Computed values

[r2SCAN on HSE06 geometries] monoclinic hafnium oxide in P2₁/c, complex of N on the O site and Zr on the Hf site, charge 0, spin 1/2, on the O site with 3 Hf at a mean 2.08 Å, about C1 symmetry, nucleus: O with 3 Hf at 2.14 to 2.26 Å and 1 Zr at 2.25 Å, 2.97 Å from the atom with the most spin (remark: this charge is never the stable one; in a test radical the isotropic part was over 25% off the all-electron value): ¹⁷O isotropic hyperfine coupling constant = -5.51 MHz, uniaxial hyperfine constant b of the oxygen-17 nucleus (A∥ = a + 2b) = -2.77 MHz
[HSE06] hexagonal gallium nitride, complex of Fe on the Ga site and P on the N site, charge +1, spin 2, about C3v symmetry, nucleus: P with 1 Fe at 2.22 Å and 3 Ga at 2.26 Å, part of the defect, 2.22 Å from the atom with the most spin (remark: may be spin-contaminated): local spin population from Voronoi analysis = -0.208 electrons, integrated s spin density inside the atomic PAW sphere = -0.002 electrons, p-orbital spin population in the atom's PAW sphere = -0.143 electrons, N_d↑ − N_d↓ in the atom's PAW sphere = 0.006 electrons
[r2SCAN+rVV10] β-Si3N4(0001) with 6.0 OH and 6.0 NH per nm², after adsorbing 4.0 HF per nm², 1.50 nm² cell (remark: a rebuilt layer, which a real surface needn't reach; the starting surface has a lower form): ΔV_vac relative to the unmodified surface, referenced to the bulk-like potential in the slab interior = -0.78 eV
[r2SCAN+rVV10 with HSE06 band edges] GaAlSb₂ in P-4m2, Fe on the Ga site, chemically ordered alloy, elemental reservoirs (Δμ_i = 0 for all species) (remark: not checked against measurements): formation energy (E_F = E_g/2) = 1.72 eV, most stable charge state with the Fermi level at midgap = -1 e
[ωB97X-D3(BJ)] transition structure for formation of Ni(C₂H₅)Cl and Al(C₂H₅)₂Cl via gas-phase ligand exchange of NiCl₂ with Al(C₂H₅)₃, step 2 of the 2-step path with 2S+1 = 1: d(Al–Cl) for the bond formed by the reaction = 2.26 Å, MBO(Al–Cl) for the bond formed during the reaction = 0.67
[TASK] H interstitial at SiO₂/polar Al₀.₂₅Ga₀.₇₅N interfaces, a-SiO₂, 1.5 Å from interface 1 on metal-polar Al₀.₂₅Ga₀.₇₅N(0001), 1 N neighbours for q = +1, 1 Al neighbours for q = -1 (remark: one site in one model; shallow levels aren't counted; its depth differs with its charge): stable charge state at the VBM of Al₀.₂₅Ga₀.₇₅N = 1 e, stable charge state for the Fermi level at the Al₀.₂₅Ga₀.₇₅N conduction band minimum = -1 e
[RPBE ΔSCF on r2SCAN+rVV10 geometries] pristine tantalum (110) substrate, C atom (in C4F2; bonded to F and 2 C, and to Ta of the surface) of reacted hexafluorobutadiene (split into 4 × F (on Ta) and C4F2 (on Ta)), adsorption density 0.81 nm⁻² (remark: not checked against measurements; other products may be lower): core-level C 1s binding-energy shift (relative to C bonded to 2 C and F in gaseous C4F6, after adding the adsorbate-free surface's work function) = -3.26 eV
[HSE06] monoclinic ZrO2 in P21/c, Si on Zr's site next to Y on Zr's site, in its lowest form at each charge (remark: not checked against measurements): minimum principal component of the elastic dipole tensor, charge state -1, Fermi level at the valence band maximum (positive for expansion) = 5.2 eV, median eigenvalue of P_ij for q = -1 and E_F = E_v (positive = lattice expansion) = 10.4 eV, highest principal component of the elastic dipole tensor, P_max (charge state -1, Fermi level at the valence band maximum, positive for expansion of the host) = 18.1 eV
[r2SCAN+rVV10] polar o-HfO₂ with 6.25% of the cations replaced by In and 1.56% of the O sites left vacant as compensation, in-plane lattice fixed to the polar phase's (001) plane at 0% biaxial strain, most stable orientation of this phase, one Hf₃₀In₂O₆₃ special quasirandom structure: ECN(In) = 6.1, average bond length of In = 2.179 Å, ECN(Hf) = 6.7, average bond length of Hf = 2.129 Å, ECN(O) = 3.4, average bond length of O = 2.131 Å
[r2SCAN+rVV10 with HSE06 band edges] Al4Sb3As in P-43m, Te on As's site, an ordered alloy, in the growth that favours it most, with chemical potentials relative to the elements of -0.88 eV for Te and -1.22 eV for As (remark: not checked against measurements): formation energy at the VBM for charge state +1 = -0.77 eV, formation energy (E_F = E_g/2) = -0.06 eV
[transition-state theory with Eckart tunneling on ωB97M-V//ωB97X-D3(BJ)] gas-phase protolysis Nb((CH3)3CN)(N(CH3)2)3 + N2H4 → Nb((CH3)3CN)(N(CH3)2)2(NH2NH) + HN(CH3)2 (remark: this method missed its lab check on rates): log₁₀[k_∞(100 °C)/(cm³ molec⁻¹ s⁻¹)] = -17.1, log₁₀[k_∞(200 °C)/(cm³ molec⁻¹ s⁻¹)] = -16.7, log₁₀[k_∞(300 °C)/(cm³ molec⁻¹ s⁻¹)] = -16.5, log₁₀[k_∞(400 °C)/(cm³ molec⁻¹ s⁻¹)] = -16.2
[HSE06 on r2SCAN geometries] In₂O₃ in the amorphous phase, In atom (bonded to 6 O; 3.48 Å from the defect) at interstitial H (charge -1; as H on metal; nearest metals In at 1.8 Å, In at 2.0 Å, In at 3.1 Å, In at 3.2 Å and In at 3.2 Å) (remark: such values missed their lab check, which had only other elements; a learned potential made the glass; usually not the lowest form at this charge): indium-115 quadrupolar coupling C_Q = 172 MHz